DFT results

According to r²SCAN, In1 Ni2 Pt1 Sc4 [R-3m] has a DOS within ~0.2 eV of EF of 0.609 states/eV per atom, a polycrystalline shear modulus in the Voigt-Reuss-Hill approximation of 35.76 GPa, an isotropic Young's modulus in the Voigt–Reuss–Hill (VRH) scheme of 96.78 GPa, an elastic stiffness c11 of 164.1 GPa, an elastic stiffness c12 of 90.31 GPa and an elastic stiffness c13 of 77.10 GPa. At the mTASK level, antifluorite Mg2Ge (+2% uniaxial strain along [001]) shows an optical transition energy (median) of 4.369 eV. At the HSE06+D3 level, Br4 C6 O6 Ru2 [C2/m] (at 8 GPa) shows a longest Br bond length in the first coordination shell of 2.511 angstrom and a relative volume change of -24.80 %. At the HSE level, C5 Cr6 [C2/m] shows a formation energy of 0.59 eV per atom.